| compound | symmetry | system | functional | result |
|---|---|---|---|---|
| CdB2TiO6 | R-3 | - | revPBE0 | calculated energy band gap 5.26 eV |
| Ti2Sn3S4Se6 | P3m1 | on the lattice of Hf2Sn3S4Se6 | HSE06+D3(BJ) | calculated min. direct gap 0.483 eV |
| tetragonal HgCuAuSiS<sub>4</sub> | I-4, #82 | - | HSE06 hybrid DFT | calculated energy band gap 1.20 eV |
| ZrTa2C | Cmmm | - | DFT-LDA | lowest zone-center optical phonon frequency (negative if imaginary) 110.9 cm^-1 |